DFT results

rearranged clean β-Si3N4(0001) + 4.7 adsorbed HF per nm², 1.50 nm^2 surface supercell; HSE06//r²SCAN+rVV10 (remark: a rebuilt layer, which a real surface needn't reach); E_VBM − E_vac for the upper half of the slab: -6.84 eV; E_CBM − E_vac for the slab's top half: -2.64 eV